First-principles data

compound  symmetry  system  theory  remark  result
RbKH2I4  I422  -  PBEsol0  -  calculated band gap 5.4 eV
Ti4O5  I4/m  -  AM05  -  density of states within about 0.4 eV of the Fermi level 0.477 states/eV per atom
K2CuNbSe4  Fddd  -  BEEF-vdW  doubtful: it includes the strain energy of another functional's geometry  energy of formation -1.0 eV per atom
HfFeNiSi2  I-4m2  (100) surface, 3.7 Å film  HISS  doubtful: it includes the strain energy of another functional's geometry  surface energy 2.4 J/m²